## CaLuIO₆ [#163]
r2SCAN results
distance to the next valence band: 0.00 eV